Task: estimate the LDA result for monoclinic ordered Sn<sub>0.75</sub>Ge<sub>0.25</sub>S<sub>0.125</sub>Se<sub>0.625</sub>Te<sub>0.25</sub> (space group Pm).
Answer: calculated band gap 0.59 eV

Task: estimate the HSE06@PBE result for orthorhombic tridymite (silica) (space group C222<sub>1</sub>).
Answer: calculated band gap 7.26 eV
When SiO2 (amorphous, fused silica) is measured, the band gap is 9.0 eV (298 K).

Task: estimate the HSE06@PBE result for the (100) facet of monoclinic AlGa<sub>2</sub>Li<sub>3</sub>O<sub>6</sub> (space group C2/m) (film 8.6 angstroms in thickness).
Answer: calculated band gap 3.87 eV

Q: What does HSE06@PBE give for the (11-20) facet of trigonal barium zirconium sulfide (space group P3m1) (film 6.7 angstroms in thickness)?
A: The calculated band gap is 2.88 eV.
In experiments on bulk BaZrS3 (perovskite, Pnma), the band gap is 1.73 eV (direct, UV-Vis and photoluminescence).

Task: estimate the PBEsol result for the (11-20) facet of rhombohedral AlGaNAs (space group R3m) (film 7.0 angstroms in thickness).
Answer: calculated band gap 0.80 eV

Task: estimate the r2SCAN result for monoclinic Zr<sub>3</sub>TaSi<sub>4</sub> (space group Pm).
Answer: calculated band gap 0.00 eV

Q: What does revPBE give for rhombohedral TiGa (space group R-3m)?
A: The calculated band gap is 0.00 eV.

Q: What does PBE give for the (110) facet of B2 cesium hydride (film 8.2 angstroms in thickness)?
A: The calculated band gap is 2.03 eV.
As measured, CsH (Fm-3m) has a band gap of 4.4 eV (at zero pressure).

Q: What does HSE06@PBE give for the (11-20) facet of trigonal LuY<sub>2</sub>LaO<sub>6</sub> (space group P3m1) (film 5.5 angstroms in thickness)?
A: The calculated band gap is 4.06 eV.

Q: What does LDA give for hexagonal ordered Cs<sub>3</sub>OI<sub>0.5</sub>Cl<sub>0.5</sub> (space group P-6m2)?
A: The calculated band gap is 2.07 eV.

Q: What does HSE06@PBE give for monoclinic ordered BeZn<sub>0.5</sub>Cd<sub>0.5</sub>O<sub>2</sub> (space group Pm)?
A: The calculated band gap is 3.05 eV.

Q: What does HSE06@PBE give for the (11-20) facet of wurtzite boron nitride (film 5.1 angstroms in thickness)?
A: The calculated band gap is 5.43 eV.
As measured, bulk BN (h-BN, P63/mmc) has a band gap of 6.1 eV.